DFT results

Compound & Symmetry & Case & Functional & Valence band maximum below the vacuum level [eV] \\
\hline
(11$\bar{2}$0) magnesium germanium nitride surface & P3m1 & 6.4 Å slab & DFT-PBEsol & 5.10 \\